Simulation summary

TPSS gives Cu₂CoSn (Fm-3m) a magnetic moment of 0.34 μB per atom.
BLYP gives Lu₂CoZrO₆ (Fm-3m) a magnetic moment of 0.07 μB per atom.
r2SCAN+rVV10 predicts that barium monoferrite (BaFe₂S₄) (I4/m) (under biaxial strain of +0.8% in the (001) plane) has a magnetic moment of 0.00 μB per atom.
GGA-PBEsol gives FeCoB₂ (I-4m2) (+1% uniaxial strain parallel to [100]) a magnetic moment of 0.38 μB per atom.